Simulation summary

- hydroxylated hexagonal La₂O₃(0001) surface at a coverage of 10.0 OH nm⁻², F atom (bonded to C; one of 6 alike) of intact adsorbed hexafluoroacetylacetone (enol), coverage 0.83 per nm²: r2SCAN on r2SCAN+rVV10 geometries (remark: one of several forms of this termination; the surface is metastable, as it has a lower form; a bond of the surface opens) ground-state partial charge on F from Bader analysis -0.66 e, spread of initial-state F 1s binding-energy shifts over like sites (maximum minus minimum) 0.33 eV